Calculations on a Ga atom (bonded to 5 O; 3.17 Å from the defect) at an O vacancy holding one H (charge +1; as H on metal; the missing O was bonded to 3 In and 1 Zn; nearest metals In at 2.1 Å, In at 2.1 Å, In at 2.5 Å, Zn at 2.7 Å and Ga at 3.1 Å) in amorphous InGaZnO$_{4}$ quenched at 3 K/ps with HSE06 on r2SCAN geometries (remark: such values missed their lab check; a learned potential made the glass) yield a quadrupole coupling C_Q of ⁷¹Ga of -16.6 MHz.